Computed values

optB88-vdW//r2SCAN+rVV10 predicts that the reaction Mo(CO)6 → Mo(CO)5* + CO* at a full inhibitor layer of trimethoxy(phenyl)silane (bound by SiPh(OMe)3 → SiC9H13O3* + ½ H2; 1.3 per nm²), less one molecule per cell, on clean Mo(110) (1.54 nm² cell) (remark: not checked against measurements; from a constrained structure, not a true saddle) has a ΔE‡ relative to the separated reactants of -4.66 eV and a change in transition-state energy on inhibition, inhibited minus uninhibited, most favourable site on each surface of -0.34 eV. HSE06-D3(BJ)//r2SCAN+rVV10 predicts that the reaction Mo(CO)6 → MoC6O6(NH2)* (in which the surface's Si-N bond parts, with what it took from the surface in brackets) at a full inhibitor layer of butyltrihydroxysilane (bound by Si(nBu)(OH)3 + NH2* → SiC4H11O3* + NH3; 3.4 per nm²), less one molecule per cell, on a-Si3N4 surface bearing 4.3 NH2 groups and 4.3 NH groups per nm² (1.16 nm² cell) (remark: not checked against measurements; its edge-sharing tetrahedra may be unusually reactive; one patch of a glass that a learned potential made; the reference layer relaxed to a lower form; the slab has a lower form) has a ΔE‡ relative to the separated reactants of 1.35 eV, an ETS − EIS, with the adsorbed state as initial state (IS) of 2.22 eV, a change in transition-state energy on inhibition, inhibited minus uninhibited, most favourable site on each surface of 0.47 eV and a ΔE_rxn (separated reactants → adsorbed products) of 0.29 eV. optB88-vdW//r2SCAN+rVV10 predicts that the reaction Hf(NMe2)4 → C8H23HfN4* + H* (by C-H scission; Hf(NMe2)4 = tetrakis(dimethylamido)hafnium) at a full inhibitor layer of p-toluidine (bound by toluidine → C7H8N* + ½ H2; 2.0 per nm²), less one molecule per cell, on clean W(110) (1.48 nm² cell) (remark: not checked against measurements) has a ΔE‡ relative to the separated reactants of -0.44 eV, an ETS − EIS, with the adsorbed state as initial state (IS) of 0.42 eV, a change in transition-state energy on inhibition, inhibited minus uninhibited, most favourable site on each surface of 2.48 eV and a ΔE_rxn (separated reactants → adsorbed products) of -1.79 eV. r2SCAN+rVV10 gives the reaction Ru(chd)(CO)3 → Ru(chd)(CO)3* (between the inhibitors; Ru(chd)(CO)3 = tricarbonyl(1,3-cyclohexadiene)ruthenium) at a full inhibitor layer of butanal (bound by butanal → C4H7O* + ½ H2; 3.8 per nm²), less one molecule per cell, on clean Ru(0001) (1.57 nm² cell) (remark: not checked against measurements; the inhibitors move aside, over an unknown barrier; the top may be a constrained point on the way into the layer) a ΔE‡ relative to the separated reactants of -0.22 eV and an ETS − EIS, with the adsorbed state as initial state (IS) of 0.51 eV. HSE06-D3(BJ)//r2SCAN+rVV10 gives the reaction Ru(EtCp)2 → C14H17Ru* + H* (by C-H scission, and then H2O leaves to the gas; Ru(EtCp)2 = bis(ethylcyclopentadienyl)ruthenium) at a full inhibitor layer of acetylacetone (enol) (bound by Hacac + OH* → C5H7O2* + H2O; 2.8 per nm²), less one molecule per cell, on Cu2O(100) slab with 5.6 bridge-bonded OH per nm² (native Cu oxide model) (1.43 nm² cell) (remark: not checked against measurements) a ΔE‡ relative to the separated reactants of 0.58 eV, an ETS − EIS, with the adsorbed state as initial state (IS) of 1.62 eV, a change in transition-state energy on inhibition, inhibited minus uninhibited, most favourable site on each surface of 0.13 eV, a ΔE_rxn (separated reactants → adsorbed products) of -0.39 eV and a reaction energy between isolated reactants and isolated products of -0.24 eV. HSE06-D3(BJ)//r2SCAN+rVV10 predicts that the reaction [C6H6N]* + Ru(tmm)(CO)3 → [C6H6N]Ru(tmm)(CO)2* + CO (Ru(tmm)(CO)3 = tricarbonyl(trimethylenemethane)ruthenium) at a full inhibitor layer of aniline (bound by aniline + OH* → C6H6N* + H2O; 4.2 per nm²) on amorphous HfO2 with 6.7 OH per nm² (1.19 nm² cell) (remark: not checked against measurements; from a constrained structure, not a true saddle; one patch of a glass that a learned potential made) has a ΔE‡ relative to the separated reactants of 4.06 eV and an ETS − EIS, with the adsorbed state as initial state (IS) of 4.60 eV. optB88-vdW//r2SCAN+rVV10 predicts that the reaction O-H* + AlMe2(OiPr) → O-AlMe2* + iPrOH (AlMe2(OiPr) = isopropoxodimethylaluminium) on amorphous Al2O3 with 7.2 OH per nm² (1.11 nm² cell) (remark: r2SCAN+rVV10 missed its lab check on barriers; an unconfirmed saddle; one patch of a glass that a learned potential made; the slab has a lower form) has a ΔE‡ relative to the separated reactants of -2.41 eV. ωB97M-V//r2SCAN+rVV10 predicts that the reaction O-H* + HfCl4 → O-HfCl3* + HCl at a full inhibitor layer of butylphosphonic acid (bound by BuPO3H2 + OH* → PC4H10O3* + H2O; 4.7 per nm²), less one molecule per cell, on a-Ta2O5 with a surface OH coverage of 4.7 per nm² (1.27 nm² cell) (remark: not checked against measurements; an unconfirmed saddle; one patch of a glass that a learned potential made; the reference layer relaxed to a lower form; the slab has a lower form) has a ΔE‡ relative to the separated reactants of 0.48 eV, an ETS − EIS, with the adsorbed state as initial state (IS) of 2.38 eV and a change in transition-state energy on inhibition, inhibited minus uninhibited, most favourable site on each surface of 1.85 eV. r2SCAN on r2SCAN+rVV10 geometries predicts that the reaction Si-C + HCl → Si-Cl + H-C of one molecule with one Si-C bond in hydrogenated amorphous silicon carbonitride (SiCN:H) with 39% H (modelled as Si36N22C28H54) (at one 1.87 Å bond picked as typical, with the attacked Si bonded to 1 N and 3 C, and the leaving C to 2 H and 2 Si at angles of 105°, 113° and 117° to the bond) (remark: barely checked against measurements; the glass is a bond-switching model; probably about 0.2 eV too low, to judge by coupled cluster on molecules; the highest of 2 saddles) has a saddle-point energy (isolated molecule + pristine glass taken as zero) of 2.08 eV and a barrier to reaction from the molecule's energetically most favourable state beside the bond of 2.23 eV. ωB97M-V//r2SCAN+rVV10 gives the reaction Ru(acac)2(CO)2 → Ru(acac)2(CO)* + CO (Ru(acac)2(CO)2 = bis(acetylacetonato)dicarbonylruthenium) at a full inhibitor layer of bis(dimethylamino)dimethylsilane (bound by SiMe2(NMe2)2 + H* → SiC4H12N* + C2H7N; 2.1 per nm²) on a-SiO2 with a surface OH coverage of 4.1 per nm² (1.45 nm² cell) (remark: not checked against measurements; one patch of a glass that a learned potential made; the slab has a lower form) a ΔE‡ relative to the separated reactants of 1.08 eV, an ETS − EIS, with the adsorbed state as initial state (IS) of 1.95 eV, a change in transition-state energy on inhibition, inhibited minus uninhibited, most favourable site on each surface of 0.72 eV, a ΔE_rxn (separated reactants → adsorbed products) of 0.57 eV and a reaction energy between isolated reactants and isolated products of 0.56 eV. r2SCAN+rVV10 gives the reaction HfCp(NMe2)3 → C11H22HfN3* + H* (by C-H scission; HfCp(NMe2)3 = (cyclopentadienyl)tris(dimethylamido)hafnium) at a full inhibitor layer of trichloro(propyl)silane (bound by Si(nPr)Cl3 → SiC3H7Cl2* + Cl*; 2.0 per nm²) on clean Cu(111) (1.48 nm² cell) (remark: not checked against measurements; the inhibitors move aside, over an unknown barrier) a ΔE‡ relative to the separated reactants of 0.06 eV, an ETS − EIS, with the adsorbed state as initial state (IS) of 0.91 eV and a change in transition-state energy on inhibition, inhibited minus uninhibited, most favourable site on each surface of 0.71 eV. rev-vdW-DF2 on r2SCAN+rVV10 geometries gives the reaction Si-O + HF → Si-F + H-O of one molecule with one Si-O bond in amorphous Si28B6P4O75 (BPSG, 3 B : 2 P : 14 Si) (lowest found in a search over such bonds) (remark: barely checked against measurements; the glass is a bond-switching model; probably about 0.2 eV too low, to judge by coupled cluster on molecules) a saddle-point energy (isolated molecule + pristine glass taken as zero) of 0.62 eV. rev-vdW-DF2//r2SCAN+rVV10 predicts that the reaction MoCl5 → MoCl4* + Cl* at a full inhibitor layer of aniline (bound by aniline → C6H6N* + ½ H2; 4.5 per nm²), less one molecule per cell, on bare (100) face of TiN (1.78 nm² cell) (remark: not checked against measurements; from a constrained structure, not a true saddle; the top may be a constrained point on the way into the layer) has a ΔE‡ relative to the separated reactants of -0.85 eV and a change in transition-state energy on inhibition, inhibited minus uninhibited, most favourable site on each surface of 3.98 eV. optB88-vdW//r2SCAN+rVV10 gives the reaction O-H* + Ru(tmm)(CO)3 → O-Ru(CO)3(tmm·H)* (Ru(tmm)(CO)3 = tricarbonyl(trimethylenemethane)ruthenium) at a full inhibitor layer of 3-hexyne (bound by hexyne + H* → C6H11*; 3.0 per nm²), less one molecule per cell, on hydroxylated m-ZrO2(-111) with 4.5 bridging OH/nm² (1.33 nm² cell) (remark: not checked against measurements; the reference layer relaxed to a lower form) a ΔE‡ relative to the separated reactants of 0.59 eV, an ETS − EIS, with the adsorbed state as initial state (IS) of 1.36 eV, a change in transition-state energy on inhibition, inhibited minus uninhibited, most favourable site on each surface of 0.47 eV and a ΔE_rxn (separated reactants → adsorbed products) of -0.44 eV. r2SCAN+rVV10 predicts that the reaction Si-O + NH3 → Si-NH2 + H-O of one molecule with one Si-O bond in Si30C10O55H30 supercell representing OSG (SiCOH) with 1 terminal methyl per 3 Si (at one 1.62 Å bond picked as typical, with the attacked Si bonded to 4 O, and the leaving O to 2 Si at an angle of 137° to the bond) (remark: barely checked against measurements; the glass is a bond-switching model; probably about 0.2 eV too low, to judge by coupled cluster on molecules) has a saddle-point energy (isolated molecule + pristine glass taken as zero) of 1.60 eV and a barrier to reaction from the molecule's energetically most favourable state beside the bond of 1.91 eV. r2SCAN+rVV10 predicts that the reaction Si-O + HCl → Si-Cl + H-O of one molecule with one Si-O bond in amorphous Si2N2O (mean over 2 typical bonds) (remark: barely checked against measurements; a learned potential made the glass; probably about 0.2 eV too low, to judge by coupled cluster on molecules; many such bonds gave no path; the molecule may have easier ways to react; at some sites the attacked bond doesn't fully break) has a saddle-point energy (isolated molecule + pristine glass taken as zero) of 3.08 eV and a barrier to reaction from the molecule's energetically most favourable state beside the bond of 2.12 eV.